Within GGA-PBEsol, a (11-22)-oriented hexagonal Ca$_{5}$CuPb$_{3}$ surface (P6$_{3}$/mcm) is found to have a surface energy per unit area of 0.6 J/m^2.
The (101) surface of Cu2GaAlTe4 (I-4) was studied in r2SCAN+rVV10, where its surface energy per unit area equals 0.6 J/m^2.
Within r2SCAN+rVV10, a (12-1)-oriented monoclinic AgCuGa$_{2}$Te$_{2}$Se$_{2}$ surface (C2) is found to have a surface energy per unit area of 0.5 J/m^2.
a (211)-oriented cubic Ru$_{3}$Si$_{7}$ surface (Im-3m) was studied in r²SCAN, where its surface energy per unit area equals 1.4 J/m^2.
Within r²SCAN, a (110)-oriented cubic V$_{3}$Ga$_{2}$N surface (P4$_{1}$32) is found to have a surface energy per unit area of 1.9 J/m^2.
Within r²SCAN, a (10-11)-oriented hexagonal ZrCoSn surface (P-62m) is found to have a surface energy per unit area of 1.7 J/m^2.
a (001)-oriented tetragonal ZrOTe surface (P4/nmm) was studied in r2SCAN+rVV10, where its surface energy per unit area equals 0.2 J/m^2.
Within r2SCAN+rVV10, the (010) surface of Er2NiIn2Sn4 (Cmmm) (no spin) is found to have a surface energy per unit area of 1.0 J/m^2.